Q: What does mBEEF give for Zr2SnS6 (C2/m)?
A: The m_h* (harmonic average over directions) is 0.848 m_0.

Task: estimate the r²SCAN result for La2TaNb3Ir4 (No. 21).
Answer: average volume per atom 21 Å³/atom

Q: What does r²SCAN give for Ni2CuAl4 (I4/mmm)?
A: The DOS near E_F (about ±0.2 eV) is 0.322 states/eV per atom.

Task: estimate the GFN1-xTB (tight binding) result for W3MoSe8 (No. 187) (under biaxial strain of +2.4% in the (0001) plane, other dimensions fixed) (remark: doubtful: it relaxed to a cell whose proportions differ from the given one's by over 8%).
Answer: lowest ω_opt(Γ) (< 0 if imaginary) 12.58 cm^-1